Computed values

At the LDA level, a neutral missing yttrium atom (next to 6 Mg and 6 Y) in Y$_{2}$Mg (space group R32) (24-site supercell) shows a density of states within about 0.4 eV of the Fermi energy of 1.284 states/eV per atom.

According to BLYP, Lu2Pd2In (space group P4/mbm) has a density of states within about 0.4 eV of the Fermi energy of 0.564 states/eV per atom.

According to PBE+rVV10L, neutral interstitial hafnium in AgHfGe (space group I4/mmm) (30-site supercell) has a density of states within about 0.4 eV of the Fermi energy of 0.358 states/eV per atom.

According to RPBE, HfN (space group I4/mmm) has a density of states within about 0.4 eV of the Fermi energy of 0.307 states/eV per atom.